{"formula": "LaKCs2Br6", "sg": "P21/c", "xc": "r2SCAN+rVV10", "b-axis hole mass m_h,b [m_0]": 12, "hole band mass in a direction inclined at 12° to [100] [m_0]": 21, "effective mass of holes at 12° to the ab-plane normal [m_0]": 32}
{"formula": "Ba3AlBi3", "sg": "Cmce", "xc": "r2SCAN+rVV10", "shear elastic modulus [GPa]": 16.1, "modulus of elasticity in tension [GPa]": 41.2, "Poisson's ratio (μ)": 0.28, "crystal density [g/cm3]": 6.27, "bulk modulus [GPa]": 31.2, "universal anisotropy": 0.65}
{"formula": "CeSrI4", "sg": "C2/c", "xc": "r2SCAN+U", "C11 [GPa]": 47.9, "C12 [GPa]": 8.2, "C13 [GPa]": 10.0, "C22 [GPa]": 41.8, "C23 [GPa]": 13.8, "C33 [GPa]": 44.2}
{"formula": "Y4SiS3", "sg": "I4/mmm", "xc": "r2SCAN meta-GGA", "mean Bader charge on yttrium atoms [e]": 1.75, "mean Bader charge on silicon atoms [e]": -2.15, "mean Bader charge on sulfur atoms [e]": -1.62}
{"formula": "Sn2Mg2AsP3", "sg": "C2", "xc": "r2SCAN+rVV10", "hole band mass in a direction inclined at 12° to [100] [m_0]": 0.36, "b-axis hole mass m_h,b [m_0]": 0.64, "effective mass of holes at 12° to the ab-plane normal [m_0]": 1.1}
{"formula": "Ga3Ag2La3", "sg": "Cmcm", "xc": "r2SCAN meta-GGA", "bare plasma frequency ω_pl [eV]": 2.52, "rms band velocity at the Fermi level [×10⁵ m/s]": 2.96, "product of electrical resistivity ρ and carrier mean free path λ [×10⁻¹⁶ Ω m²]": 25.2, "lowest free-carrier plasma energy [eV]": 2.05, "largest intraband plasma frequency [eV]": 3.07, "product of resistivity and electron mean free path along the most favourable axis [×10⁻¹⁶ Ω m²]": 19.2}
{"formula": "Mg3Pt3In", "sg": "R-3m", "xc": "r2SCAN meta-GGA", "bare plasma frequency ω_pl [eV]": 5.40, "rms band velocity at the Fermi level [×10⁵ m/s]": 6.85, "product of electrical resistivity ρ and carrier mean free path λ [×10⁻¹⁶ Ω m²]": 13.1, "lowest free-carrier plasma energy [eV]": 5.36, "largest intraband plasma frequency [eV]": 5.42, "product of resistivity and electron mean free path along the most favourable axis [×10⁻¹⁶ Ω m²]": 13.1}
{"formula": "Al8Ca3Ba", "sg": "R3m", "xc": "r2SCAN meta-GGA", "reflectivity at 450 nm [%]": 60, "reflectivity at 550 nm [%]": 55, "reflectivity at 633 nm [%]": 61, "reflectivity at 650 nm [%]": 62}
{"formula": "CeSb", "sg": "Fm-3m", "xc": "r2SCAN+rVV10", "DOS at the Fermi level [per eV per atom]": 0.45}
{"formula": "MgBi2S4", "sg": "Fd-3m", "xc": "r2SCAN+rVV10", "main component V_zz of the EFG tensor at Bi [×10²¹ V/m²]": -2.28, "Bi quadrupolar asymmetry parameter η_Q": 0.00, "magnitude of e²qQ/h at the Bi site [MHz]": 23.3, "highest nuclear quadrupole resonance frequency of bismuth [MHz]": 3.88, "main component V_zz of the EFG tensor at Mg [×10²¹ V/m²]": 0.00, "main component V_zz of the EFG tensor at S [×10²¹ V/m²]": 2.12}
{"formula": "Y2Te5O13", "sg": "P-1", "xc": "r2SCAN+rVV10", "C24 [GPa]": 4.9, "C25 [GPa]": -0.7, "C26 [GPa]": -7.2, "C34 [GPa]": -5.1, "C35 [GPa]": 8.2, "C36 [GPa]": 3.6}
{"formula": "MoCe2LaN5", "sg": "I4/mcm", "xc": "r2SCAN meta-GGA", "E_form [eV atom⁻¹]": -1.4}
{"formula": "SnGa3Ni4Y2", "sg": "P-4m2", "xc": "r2SCAN meta-GGA", "net spin magnetic moment including spin–orbit interaction [μB per formula unit]": 0.86}
{"formula": "Ga4CaBa3", "sg": "C2/m", "xc": "r2SCAN meta-GGA", "DOS at the Fermi level [per eV per atom]": 0.84}
{"formula": "Pd3Ge", "sg": "Cmcm", "xc": "r2SCAN meta-GGA", "shear elastic modulus [GPa]": 39.9, "modulus of elasticity in tension [GPa]": 111, "Poisson's ratio (μ)": 0.39, "crystal density [g/cm3]": 10.9, "bulk modulus [GPa]": 157, "universal anisotropy": 1.8}
{"formula": "Ag5GeTe6", "sg": "C2/m", "xc": "r2SCAN+rVV10", "real permittivity ε′ at 633 nm": -2.8, "imaginary relative permittivity (2nk) at 633 nm": 8.0}
{"formula": "Pd2PuSi2", "sg": "I4/mmm", "xc": "r2SCAN meta-GGA", "electron occupation of the 6d subshell per plutonium atom": 2.5, "occupied Pu 6d band centre relative to E_F [eV]": -3.21, "electron occupation of the 5f subshell per plutonium atom": 5.3, "occupied Pu 5f band centre relative to E_F [eV]": -1.13, "electron occupation of the 4d subshell per palladium atom": 9.2, "occupied Pd 4d band centre relative to E_F [eV]": -3.81}
{"formula": "MnK2Cl2F2", "sg": "I4/mmm", "xc": "r2SCAN+U", "magnetic moment [μ_B/atom]": 0.0}
{"formula": "Rb4CdCl6", "sg": "R-3c", "xc": "r2SCAN+rVV10", "C11 [GPa]": 31.5, "C12 [GPa]": 13.2, "C13 [GPa]": 12.2, "C33 [GPa]": 41.3, "C44 [GPa]": 12.6, "C14 [GPa]": -0.6}
{"formula": "PtSbSe4", "sg": "C2/m", "xc": "r2SCAN+rVV10", "mean Bader charge on platinum atoms [e]": 0.18, "mean Bader charge on antimony atoms [e]": 1.09, "mean Bader charge on selenium atoms [e]": -0.32}
{"formula": "AgS2", "sg": "P2/c", "xc": "r2SCAN meta-GGA", "electron occupation of the 4d subshell per silver atom": 9.7, "occupied Ag 4d band centre relative to E_F [eV]": -4.37, "electron occupation of the 3p subshell per sulfur atom": 4.4, "occupied S 3p band centre relative to E_F [eV]": -3.89}
{"formula": "Rh6MoV", "sg": "P-6m2", "xc": "r2SCAN meta-GGA", "V 3d partial density of states at the Fermi level per eV per V atom": 0.48, "Mo 4d partial density of states at the Fermi level per eV per Mo atom": 0.43, "Rh 4d partial density of states at the Fermi level per eV per Rh atom": 0.61}
{"formula": "CuNi6Ti", "sg": "P4/mmm", "xc": "r2SCAN meta-GGA", "magnetic moment [μ_B/atom]": 0.2}
{"formula": "Zn3Ti", "sg": "P63/mmc", "xc": "r2SCAN meta-GGA", "E_form [eV atom⁻¹]": -0.2}